Computed values

| Formula | Case | Functional | Rise of the AlF (at 7.68 fs) [Å] | Rise of the AlF (at 16.6 fs) [Å] | Rise of the AlF (at 27.33 fs) [Å] | Rise of the AlF (at 39.33 fs) [Å] | Rise of the AlF (at 55.7 fs) [Å] | Rise of the AlF (at 76.85 fs) [Å] |
|---|---|---|---|---|---|---|---|---|
| initially bare Al(110), then modified (added F: 13.3 per nm²) | recoil ejection of AlF from the surface, kick along the outward normal to the group AlF as a whole with ligands that it shared with its neighbours, which has 1 Al-Al, 5 Al-F and 1 F-Al bonds to the surface and whose Al lies 2.37 Å below the highest atom, 0.90 nm² cell at 0 K, one trajectory after a recoil of 12.36 eV | r2SCAN molecular dynamics | 0.53 | 1.06 | 1.57 | 2.02 | 2.51 | 3.04 |